First-principles data

Cs₈Pb₇CdO₁₂ [R3]
functional: HSE06
net magnetic moment: 0.00 μB/atom

cubic perovskite PbHfO₃
functional: r2SCANh
net magnetic moment: 0.00 μB/atom

Zn2PdV2O8 [P-1]
functional: r²SCAN
net magnetic moment: 0.00 μB/atom

NaCa₂Br₅ [Cmcm]
functional: HSE06
net magnetic moment: 0.00 μB/atom